Simulation summary

At the DFT-r2SCAN level, the 11 O atoms (those within 4 Å of the defect) at an O vacancy (charge +2; the missing O was bonded to 2 In and 2 Zn; nearest metals Zn at 1.8 Å, In at 2.6 Å, Zn at 2.6 Å, In at 2.7 Å and In at 3.4 Å) in amorphous InGaZnO_x (In/Ga/Zn molar ratio 2/1/3) (remark: not checked against measurements; a learned potential made the glass; includes a lasting rearrangement of the glass; without the cell's charged background, about 0.2 eV higher per unit of positive charge) shows a mean initial-state chemical shift in O 1s binding energy with respect to the same sites in the defect-free host of -0.25 eV.
According to rev-vdW-DF2, CHCNH2* on Co/Si-terminated CoSi2(110) has a shortest adsorbate-to-substrate C–Si bond distance of 1.88 Å, a shortest adsorbate-to-substrate C–Co bond distance of 2.07 Å, an intra-adsorbate C–H bond length of 1.10 Å, a r(C–C) within the adsorbate of 1.42 Å, an intra-adsorbate C–N bond length of 1.37 Å and an intra-adsorbate N–H bond length of 1.02 Å.
According to rev-vdW-DF2, HF* dissociation to F* + H* on F-precovered (8.9 nm⁻²) Si-terminated Mo3Si(110) (A = 1.35 nm²) (remark: the surface itself rearranges) has a d(F–H) at the transition state for the bond being cleaved of 1.22 Å, an absolute value of the transition-state imaginary frequency, frozen slab of 1178 cm-1, a net atomic Bader charges summed over the adsorbate in the transition state of -0.43 e and a zero-point energy correction to the forward activation energy of -0.16 eV.
At the DFT-PBEsol level, sphalerite-type GaN with Li and Si occupying 2.08% and 4.17% of the cation sublattice, respectively (zero external stress, random alloy modelled by one Ga45Si2LiN48 SQS) (remark: not checked against measurements) shows an a-axis length of 4.485 Å.
At the r2SCAN+rVV10 level, Fe ad-cluster of 6 atoms on a freestanding MoS2 sheet one layer thick, lacking one in 16 of its top S atoms (most favorable adsorption geometry found, cluster unreacted with the surface) (remark: this method missed its lab check; each separated part has a vacancy of its own; rests on an intact structure that is metastable against reacting with the surface) shows a dissociation energy into adsorbed 4-atom and 2-atom clusters of 0.32 eV and a dissociation energy into adsorbed 3-atom and 3-atom clusters of 0.28 eV.
According to rev-vdW-DF2 on r2SCAN+rVV10 geometries, the reaction Si-O + HBr → Si-Br + H-O of one molecule with one Si-O bond in a-Hf2Si2O5N2 (one bond chosen as representative, 1.67 Å long, coordination 2 O + 2 N at the attacked Si and 2 Si at the leaving O, angle at that O 129°) (remark: not checked against measurements; a learned potential made the glass; other bonds change too; the search is unsure in glasses with a metal) has an energy of the unreacted molecule adjacent to the bond vs. the isolated molecule and guest-free glass of 1.95 eV.
According to r2SCAN+rVV10, the band of the O-H stretch of hydrogen-bonded OH bonded to Ga and In (one mode per cell) at the reacting site after the step O-H* + TiCl4 → O-TiCl3* + HCl on amorphous InGaZnO4 with 6.9 OH per nm² (1.2 nm² cell) (remark: such values missed their lab check in r2SCAN+rVV10; one small patch, and a learned potential made the glass; the product may have lower forms; rough for a hydrogen-bonded group) has a Morse-estimated fundamental ν01 of 3371 cm-1.
According to r2SCAN+rVV10//rev-vdW-DF2, CH3O(ad) on a Mo(110) slab preloaded with 2.3 C5H4Et groups per nm² (A = 1.75 nm²) (remark: the same calculation in rev-vdW-DF2 missed its lab check on clean surfaces; the clean surface's cell may differ in width) has an adsorption energy difference from the bare surface (positive if weaker) of 0.43 eV.
According to r2SCAN+rVV10 on rescaled r2SCAN geometries, P at an interstitial site in platinum (Fm-3m) (at 1 bar P2, assuming no compound formation) (remark: not checked against measurements; run without spin, though r2SCAN would give the crystal moments; beyond the dilute limit, so only a formal value) has a base-10 logarithm of the solid solubility of phosphorus at 100 °C in atoms per matrix atom of 1.2 and a base-10 logarithm of the solid solubility of phosphorus at 400 °C in atoms per matrix atom of -1.6.
At the HISS level, C substituting for O in o-hafnium(IV) oxide (Pca21) (O site in a shell of 4 Hf, mean radius 2.18 Å, charge states +4 and +3 with net moments of 0 μB and 1 μB respectively, the +4 state being metastable) (remark: it has rearranged away from the named sites; from an extrapolated curve; such barriers missed their lab check, and real ones can be far lower) shows a classical barrier to electron trapping by the defect in charge state +4, from configuration-coordinate curves of 1.26 eV.
At the HSE06 at r2SCAN's lattice level, a P–vacancy defect pair (P_{N}–V_{N}) in wurtzite gallium mononitride (charge -1, Cs symmetry, local vibrational mode: the 2nd highest of 3, in a phonon gap) (remark: its lab check passed, but had no case like this) shows a mode frequency (harmonic) of 438 cm-1.
According to DFT-r2SCAN, a Ga atom (bonded to 4 O; 3.82 Å from the defect) at an O vacancy with one H 3.6 Å away (charge -1; as H on metal; the missing O was bonded to 1 Ga and 3 Zn; the metals nearest to the vacant site are Zn at 1.2 Å, Ga at 1.6 Å, Zn at 2.4 Å, Ga at 3.0 Å and Ga at 3.5 Å) in amorphous InGaZnO_x (In/Ga/Zn molar ratio 1/3/2) (remark: such values missed their lab check; a learned potential made the glass; metals trap two of the electrons, and in HSE06 such forms are almost never as stable as charge +1; the sign means little, as η is near 1) has a C_Q (e²qQ/h) of ⁷¹Ga of -14.2 MHz and an asymmetry ηQ of the quadrupole coupling tensor of 0.98.
At the r2SCAN ΔSCF on r2SCAN+rVV10 geometries level, a C atom (in C13H17HfO; bonded to 3 H and C; one of 2 alike) of the adsorbed product of the step O-H* + Hf(MeCp)2Me(OMe) → O-Hf(MeCp)2(OMe)* + CH4 on α-cristobalite SiO2(101) slab with single (Q3) silanols at a coverage of 4.9 nm⁻² (adsorbed at a surface density of 0.61 × 10¹⁴ per cm²) (remark: not checked against measurements; the product may have lower forms) shows a core-level C 1s binding-energy shift (relative to C bonded to 3 H and C in gaseous Hf(MeCp)2Me(OMe)) of -0.24 eV and an initial-state part of the C 1s shift (relative to C bonded to 3 H and C in gaseous Hf(MeCp)2Me(OMe)) of 0.40 eV.
At the DD-PBE0 on HSE06 geometries level, Cu on B's site in BN (F-43m) (charge -1, spin 1/2, about Cs symmetry, nucleus: B with 4 N at 1.51 to 1.59 Å, 2.57 Å from the atom with the most spin, mean of 2 alike) shows an isotropic hyperfine parameter a for ¹¹B of -2.43 MHz, a dipolar hyperfine coupling T of ¹¹B (A∥ = a_iso + 2T) of 1.01 MHz, a ¹¹B quadrupolar coupling constant CQ of -0.57 MHz and a net spin within the atom's Voronoi cell of 0.002 electrons.
According to DFT-r2SCAN, Mn in place of Al at the coincident-lattice interface between the Al-terminated (001) face of θ-CuAl2 and the Ta-terminated (0001) face of WC-type TaN (areal solute density 1/1.08 nm⁻², commensurate 3:15 surface cells, θ = 15°, ε(TaN) = 0.1%, -3.7%) (remark: not checked against measurements; an idealized interface, with no sites tried inside the TaN; the fracture surfaces are metastable; the host has moments that may be an artifact; the conductor would break within itself first) has a surface segregation energy of a substitutional solute from bulk CuAl2 onto the CuAl2 fracture surface (< 0 when bound) of -1.01 eV.
According to rev-vdW-DF2, atomic nitrogen adsorbed on rhodium (111) with PF3 preadsorbed at 3.0 per nm² (A = 1.01 nm²) (remark: this method missed its lab check on clean surfaces) has a ΔEf [NH3(g)/H2(g) reference] of 0.41 eV and an adsorption energy difference from the bare surface (positive if weaker) of 0.06 eV.